We ran r2SCAN meta-GGA on V3WO8 (No. 65) (+1% equibiaxial strain in (001)) and found that its magnetization M is 0.42 μB/atom.